When the point defect Sn(As) in indium monoarsenide (charge +1, 2 unpaired electrons, no free-carrier scattering, 1e20 defects/cm³) is calculated with r2SCAN + T-matrix and Boltzmann transport (remark: this method missed its lab check on dopants that give free carriers; the defect's scattering is probably a little low; leaves out scattering by the defect's spin or reorientation; rough, as its electronic state depends on the k-points; the host's gap nearly or wholly closes in this functional; sensitive to a small gap between the defect's levels), the mode-averaged phonon-defect scattering rate at ν = 0.5 THz is 0.27 ns⁻¹, the mode-averaged phonon-defect scattering rate at ν = 1 THz is 19 ns⁻¹, the mode-averaged phonon-defect scattering rate at ν = 1.5 THz is 77 ns⁻¹ and the mode-averaged phonon-defect scattering rate at ν = 2 THz is 65 ns⁻¹. When the point defect Nb(Ga) in gallium mononitride (charge +1, 1 unpaired electron, no free-carrier scattering, 1e20 defects/cm³) is calculated with HSE06 (partly with r2SCAN force constants) + T-matrix and Boltzmann transport (remark: the same calculation in r2SCAN missed its lab check on dopants that give free carriers; the defect's scattering is probably a little low; leaves out scattering by the defect's spin or reorientation; from a small supercell, whose images affect the defect strongly), the mode-averaged phonon-defect scattering rate at ν = 1 THz is 0.37 ns⁻¹, the mode-averaged phonon-defect scattering rate at ν = 1.5 THz is 3.1 ns⁻¹, the mode-averaged phonon-defect scattering rate at ν = 2 THz is 43 ns⁻¹, the mode-averaged phonon-defect scattering rate at ν = 3 THz is 100 ns⁻¹, the mode-averaged phonon-defect scattering rate at ν = 4 THz is 47 ns⁻¹ and the mode-averaged phonon-defect scattering rate at ν = 6 THz is 35 ns⁻¹. We ran PBEsol (partly with r2SCAN force constants) + T-matrix and Boltzmann transport on the point defect Se(O) in IGZO (R3m) (ordered model, (1 Ga + 3 Zn)-coordinated O site, neutral, 1e20 defects/cm³) (remark: the same calculation in r2SCAN missed its lab check; the real, disordered material conducts heat much less well) and found that its mode-averaged phonon-defect scattering rate at ν = 1.5 THz is 5.8 ns⁻¹. We ran r2SCAN + T-matrix and Boltzmann transport on the point defect C(O) in zinc monoxide (charge +4, C relaxed off the site, like an interstitial beside a vacancy, no free-carrier scattering, 1e20 defects/cm³) (remark: this method missed its lab check on dopants that give free carriers; the defect's scattering is probably a little low; the longest shear waves are probably too slow; rough, as an atom is too loosely held to be harmonic) and found that its mode-averaged phonon-defect scattering rate at ν = 0.5 THz is 46 ns⁻¹ and its mode-averaged phonon-defect scattering rate at ν = 1 THz is 240 ns⁻¹. When the point defect Er(Ga) in gallium(III) antimonide (neutral, Er relaxed off the site, like an interstitial beside a vacancy, 1e20 defects/cm³) is calculated with PBEsol (partly with r2SCAN force constants) + T-matrix and Boltzmann transport (remark: the same calculation in r2SCAN missed its lab check; from a small supercell, whose images affect the defect strongly; the host's gap nearly or wholly closes in this functional), the mode-averaged phonon-defect scattering rate at ν = 0.5 THz is 0.46 ns⁻¹, the mode-averaged phonon-defect scattering rate at ν = 1 THz is 56 ns⁻¹, the mode-averaged phonon-defect scattering rate at ν = 1.5 THz is 82 ns⁻¹, the mode-averaged phonon-defect scattering rate at ν = 2 THz is 130 ns⁻¹ and the mode-averaged phonon-defect scattering rate at ν = 3 THz is 170 ns⁻¹. When H on Sb's site in AlSb (F-43m) (neutral, H relaxed off the site, like an interstitial beside a vacancy, 1e20 defects/cm³) is calculated with PBEsol (partly with r2SCAN force constants) + T-matrix and Boltzmann transport (remark: the same calculation in r2SCAN missed its lab check; rough, as an atom is too loosely held to be harmonic), the mode-averaged phonon-defect scattering rate at ν = 0.5 THz is 9.2 ns⁻¹, the mode-averaged phonon-defect scattering rate at ν = 1 THz is 210 ns⁻¹, the mode-averaged phonon-defect scattering rate at ν = 1.5 THz is 100 ns⁻¹, the mode-averaged phonon-defect scattering rate at ν = 2 THz is 110 ns⁻¹ and the mode-averaged phonon-defect scattering rate at ν = 3 THz is 180 ns⁻¹. We ran HSE06 (partly with r2SCAN force constants) + T-matrix and Boltzmann transport on the point defect Ag(Ge) in zinc-blende GeSi (ordered model, charge -1, no free-carrier scattering, 1e20 defects/cm³) (remark: the same calculation in r2SCAN missed its lab check on dopants that give free carriers; rough, as its electronic state depends on the k-points; the real, disordered material conducts heat much less well; the force constants are rough) and found that its mode-averaged phonon-defect scattering rate at ν = 0.5 THz is 0.17 ns⁻¹, its mode-averaged phonon-defect scattering rate at ν = 1 THz is 4.2 ns⁻¹, its mode-averaged phonon-defect scattering rate at ν = 1.5 THz is 78 ns⁻¹, its mode-averaged phonon-defect scattering rate at ν = 2 THz is 230 ns⁻¹, its mode-averaged phonon-defect scattering rate at ν = 3 THz is 110 ns⁻¹ and its mode-averaged phonon-defect scattering rate at ν = 4 THz is 82 ns⁻¹. We ran r2SCAN + T-matrix and Boltzmann transport on W on Al's site in wurtzite AlN (P63mc) (charge +2, 1 unpaired electron, no free-carrier scattering, 1e20 defects/cm³) (remark: this method missed its lab check on dopants that give free carriers; the defect's scattering is probably a little low; leaves out scattering by the defect's spin or reorientation; the force constants are rough) and found that its mode-averaged phonon-defect scattering rate at ν = 2 THz is 27 ns⁻¹, its mode-averaged phonon-defect scattering rate at ν = 3 THz is 320 ns⁻¹, its mode-averaged phonon-defect scattering rate at ν = 4 THz is 250 ns⁻¹, its mode-averaged phonon-defect scattering rate at ν = 6 THz is 120 ns⁻¹, its mode-averaged phonon-defect scattering rate at ν = 8 THz is 110 ns⁻¹ and its mode-averaged phonon-defect scattering rate at ν = 12 THz is 150 ns⁻¹. We ran PBEsol (partly with r2SCAN force constants) + T-matrix and Boltzmann transport on Cr on In's site in zinc-blende InP (F-43m) (neutral, 3 unpaired electrons, 1e20 defects/cm³) (remark: the same calculation in r2SCAN missed its lab check; leaves out scattering by the defect's spin or reorientation; rough, as its electronic state depends on the k-points; sensitive to a small gap between the defect's levels) and found that its mode-averaged phonon-defect scattering rate at ν = 0.5 THz is 7.1 ns⁻¹, its mode-averaged phonon-defect scattering rate at ν = 1 THz is 230 ns⁻¹, its mode-averaged phonon-defect scattering rate at ν = 1.5 THz is 52 ns⁻¹, its mode-averaged phonon-defect scattering rate at ν = 2 THz is 57 ns⁻¹ and its mode-averaged phonon-defect scattering rate at ν = 3 THz is 59 ns⁻¹.